{"compound": "cubic Pb3La", "space_group": "Pm-3m, #221", "system": "pressure: 4 GPa", "method": "PET-OMAD-S (machine-learned potential)", "remark": "without LO-TO splitting", "highest Γ-point phonon frequency [cm^-1]": 122}